Computed values

compound & symmetry & case & theory & remark & result \\
\hline
tetragonal Co₂Ge₂Y & I4/mmm, tetragonal & - & PBEsol & - & volume 15 Å³/atom \\
Mo7Co & R-3m & - & r²SCAN & not the ground state & volume 15 Å³/atom \\
cubic Ru₃Ti₅ & Im3̄m, cubic & - & HSE06 & - & lowest optical phonon at the zone centre (negative if imaginary) 164.2 cm⁻¹ \\
triclinic AgMgSe₄Zn₂ & P1, triclinic & - & SevenNet-l3i5 (machine-learned potential) & - & formation energy -0.6 eV/atom \\
KCd2Hg2Sb3 & R-3m & - & r²SCAN & - & density of states within about 0.2 eV of the Fermi level 0.041 states/eV per atom \\
cubic GeRe & P2₁3, cubic & - & HSE06 & - & calculated band gap 0.0 eV \\
orthorhombic elemental bismuth & Pnma, orthorhombic & 6 GPa & r²SCAN & doubtful & density of states within about 0.2 eV of the Fermi level 0.466 states/eV per atom; mean Fermi velocity 11.97 10⁵ m/s \\
CoNiV2As4 & P-3m1 & - & SevenNet-l3i5 (machine-learned potential) & - & lowest optical phonon at the zone centre (negative if imaginary) 86.09 cm⁻¹ \\
cubic Cl₆CrCs₂Pb & Fm3̄m, cubic & FM ordering & PBEsol & - & net magnetic moment 0.4 μB/atom \\
rhombohedral Bi₂FeO₆Pb & R3, rhombohedral & R3 site ordering, fraction of unlike pairs = 29% & r²SCAN & - & formation energy -1.3 eV/atom \\
tetragonal MnNi₂V & I4/mmm, tetragonal & - & PBEsol & doubtful & lowest optical phonon at the zone centre (negative if imaginary) 206.9 cm⁻¹ \\
hexagonal Co₂Mg₃Y & P6/mmm, hexagonal & - & PBEsol & without LO-TO splitting & highest zone-center phonon frequency 449 cm-1 \\